compound & space group & theory & remark & result \\
\hline
In & I4/mmm & SCAN & - & near-Fermi-level density of states (DOS, window half-width ≈ 0.2 eV) 0.417 states/eV per atom; Fermi velocity averaged over the Fermi surface 16.14 10⁵ m/s \\
CuBi2VO6 & C2/m & DFT-PBEsol & without LO-TO splitting & highest-frequency Γ mode without LO–TO splitting 645 cm-1 \\